HSE06-D3(BJ) predicts that the band of the O-H stretch of OH bonded to Si (2 modes per cell) on amorphous SiO<sub>2</sub> with a surface OH density of 4.1 nm⁻² (1.5 nm² cell) (remark: not checked against measurements; one small patch, and a learned potential made the glass) has an infrared intensity (per cell, field normal to the surface) of 74 km/mol.
rev-vdW-DF2 predicts that the band of the rock of CH3 bonded to N (mixed with the antisymmetric deformation of CH3 bonded to N; the highest in wavenumber of 3 such; one mode per cell) at the reacting site after the step SiMe3(NMe2) → SiMe3* + NMe2* on p(2×2) asymmetric-dimer phase of bare Si(100) (1.2 nm² cell) (remark: not checked against measurements; the product may have lower forms) has an infrared intensity (per cell, field normal to the surface) of 6.7 km/mol.